Formula, Symmetry, Method, Calculated energy gap [eV]
Ag₄MgSnTe₄, Cm, HSEsol, 0.94